Computed values

a-SiO2 terminated by OSi(CH3)3 (2.1 nm⁻²) and OH (2.1 nm⁻²), C atom (in C5H9N2, which has no bond to the surface; bonded to 3 H and N; C-N 1.46 Å) of reacted 1,3-dimethylimidazol-2-ylidene (turned into C5H9N2 (with H from the slab, with no bond to the surface)), coverage 0.69 per nm²; PBEsol ΔSCF on r2SCAN+rVV10 geometries (remark: its lab check passed, but had no case like this; one small patch, and a learned potential made the glass; the surface is metastable, as it has a lower form; other products may be lower); C 1s BE (vs. E_vac of the adsorbate-free surface, one-point calibration to experiment): 291.63 eV
hydroxylated monoclinic HfO2(-111), with 2.3 terminal OH, 2.3 bridging OH and 2.3 H2O per nm², C atom (in C8H24N4Ta; bonded to 3 H and N; one of 8 alike) of the adsorbed product of the step O-H* + Ta(NMe2)5 → O-Ta(NMe2)4* + HNMe2, coverage 0.76 per nm²; HSE06 ΔSCF on r2SCAN+rVV10 geometries (remark: its lab check passed, but had no case like this; the product may have lower forms); C 1s BE (vs. E_vac of the adsorbate-free surface, one-point calibration to experiment): 290.06 eV